Calculated properties

According to r2SCAN+D3(BJ)-ATM, the point defect Nb_In in w-indium nitride (1 in 18) has a substitution energy of -1.26 eV. According to r2SCAN, the point defect Mn_Fe in Fe3 Ir1 Sc2 (No. 166) (1 in 12) (remark: doubtful) has a substitution energy of 0.14 eV. According to vdW-DF-cx, the point defect Ga_Ag in Ag1 C1 N1 O1 (No. 148) (1 in 6) (remark: doubtful: it includes the strain energy of another functional's geometry) has a substitution energy of 0.11 eV. According to PBEsol+D3, the point defect Pb_Ga (site 3 of 7) in As5 Ga7 P1 Sb1 (No. 1) (1 in 14) (remark: doubtful: it includes the strain energy of another functional's geometry) has a substitution energy of 1.51 eV.